Calculated properties

- ThAcP₂ (space group #166): r2SCAN bulk resistivity at room temperature 17 μΩ cm
- NaLi5Sn2 (space group R3m), wavelength: 633, thickness: 10: PBEsol, for the best-conducting or the mean polarisation lowest plasmon energy ħω_p (highest-conductivity or averaged polarization) 1.84 eV
- Ta₂PdSe₆ (space group #12): PBEsol magnetization M 0.0 Bohr magnetons per atom
- Lu₂CI₂ (space group #166): r2SCAN+D4 E_exf per unit area 12.5 meV/Å^2
- PbNi (space group #194): PBEsol mean linear thermal expansion coefficient at 300 K (full QHA, PBEsol) 15.8 ppm/°C, proportion of the expansion from γ > 0 modes offset by γ < 0 modes at 300 K in PBEsol 0.0 %, mismatch in average coefficient of linear thermal expansion (CLTE) at 300 K against a reference of 21 × 10⁻⁶/K (PBEsol) 6.6 ppm/°C
- IrCaN (space group #131): r2SCAN+rVV10, from the optical spectrum Drude plasma frequency 5.87 eV
- KLaO2 (space group R-3m): r2SCAN highest hole effective mass in any crystal direction 8.85 m₀, vertical energy spacing from the valence band edge to the next band below 0.02 eV, minimum energy separation to the next conduction band for states near the CBM 1.41 eV, minimum energy spacing between the highest and second-highest valence bands near the band edge 0.00 eV
- Zr₃NaAsS₄ (space group #156): a learned potential, on a structure that the potential relaxed and DFT didn't volume of the MLFF-optimized structure without DFT optimization 20.55 Å3/atom, formation energy from a machine-learning potential on its own relaxed structure without DFT relaxation -1.615 eV/atom, MLIP energy above competing phases (MLIP-relaxed structure, no DFT relaxation) 53 meV atom⁻¹